First-principles data

formula	space group	method	remark	result
Cs<sub>2</sub>TlSb<sub>3</sub>O<sub>6</sub>	C2	r²SCAN+rVV10	-	density 5.75 g/cm³; energy above competing phases 14 meV/atom; cohesive energy 3.96 eV/atom
La<sub>2</sub>SnSbTe<sub>2</sub>	P-4m2	r²SCAN+rVV10	-	density 6.88 g/cm³; energy above competing phases 34 meV/atom; cohesive energy 4.68 eV/atom; states at Fermi level 0.48 per eV per atom
KPbSnH	P3m1	r²SCAN+rVV10	-	density 5.34 g/cm³; cohesive energy 2.64 eV/atom
AgI<sub>2</sub>	C2/m	r²SCAN+rVV10 with independent particles and HSE06's gap, where absorption reaches 1 per μm	by direct transitions alone, 0.60 eV above the indirect gap	photon energy at which absorption reaches 1 per μm 2.43 eV